Calculations on Mo substituting for Al at the Σ5 (310)[001] symmetric tilt grain boundary in CsCl-type RuAl (substituting for Al 2.5 Å from the boundary plane, one solute atom per 0.84 nm²) with DFT (r2SCAN) (remark: not checked against measurements) yield an E_seg vs. substitutional solute in bulk RuAl (E_seg < 0: segregation favored) of 0.78 eV.